Calculated properties

| Crystal | Case | Functional | Remark | Energy of the transition state relative to the gas-phase reactant [eV] |
|---|---|---|---|---|
| surface step Rh(acac)(CO)2* → Rh(acac)(CO)* + CO* on Al-precovered Rh(111) (11.4 Al/nm²) | 1.57 nm² cell, acac: acetylacetonate | RPBE//rev-vdW-DF2 | the layer has a lower arrangement that the search missed; the surface itself rearranges; the search may have missed a lower arrangement of the layer | -1.48 |
| cleavage of HI* to H* + I* on Ru(0001) with a preadsorbed Cl adlayer of areal density 6.9 nm⁻² | 1.02 nm² cell | optB88-vdW//rev-vdW-DF2 | the same calculation in rev-vdW-DF2 missed its lab check on clean surfaces' barriers; any barrier to entering the layer is left out | -0.09 |
| CH3CH2I* → CH2CH2I* + H* on Mo(110) already carrying 1.7 × 10¹⁴ C6H6/cm² | 1.75 nm² cell | r2SCAN+rVV10//rev-vdW-DF2 | the same calculation in rev-vdW-DF2 missed its lab check on clean surfaces' barriers; any barrier to entering the layer is left out; the saddle is mainly another motion than the bond's breaking; a reactant or product has no intact minimum; further bonds break past the saddle; the top lies below the separated reactants or products | -1.43 |
| reaction Ir(C2H4)2(acac)* → Ir(CH3C(O)CC(CH3)O)(C2H4)2* + H* on Ir(211) precovered with 2.2 Si per nm² | 1.82 nm² cell, acac: acetylacetonate | rev-vdW-DF2 | this method missed its lab check on clean surfaces' barriers | -3.02 |